First-principles data

At the DFT-r2SCAN level, PrCoGe2 (Cmcm, No. 63) shows a ρλ figure of merit along the worst transport axis of 52.8 ×10⁻¹⁶ Ω m².

At the r2SCAN+rVV10 level, TlZnBr3 (P1, No. 1) shows an average Bader volume of Tl of 33.7 Å^3, an average Bader volume of Zn of 13.3 Å^3 and an average Bader volume of Br of 35.6 Å^3.

At the DFT-r2SCAN level, BaSr2Zn9 (R-3m, No. 166) (remark: metallic, and in good metals electrons carry most of the heat) shows a bulk-to-shear modulus ratio of 2.27, a compressional wave velocity of 3.59 km/s, a transverse wave speed cT of 1.89 km/s, an average sound velocity of 2.12 km/s, a ΘD of 229 K and a minimum lattice thermal conductivity κ_min of 0.54 W/m-K.

At the r2SCAN+rVV10 level, CsLuZnS3 (Cmcm, No. 63) shows an E above hull of 0.0 meV atom⁻¹, a cohesive energy of 4.48 eV/atom and a density of 5.04 g/cm3.